First-principles data

* Ti$_7$SiN$_8$ [Fm$\bar{3}$m, cubic], interstitial sulfur: DFT (r2SCAN) change in cell volume induced by one extra sulfur atom 24.9 Å³, ΔM$_{tot}$ of the cell on adding one S atom 0.00 Bohr magnetons
* distorted infinite-layer CaFeO$_2$, interstitial sulfur: r2SCAN+U (remark: with one O atom pushed out of its site) change in cell volume induced by one extra sulfur atom 28.2 Å³
* NiPt3Si4 [P21/m], interstitial S: DFT (r2SCAN) change in cell volume induced by one extra sulfur atom 24.6 Å³, ΔM$_{tot}$ of the cell on adding one S atom 0.00 Bohr magnetons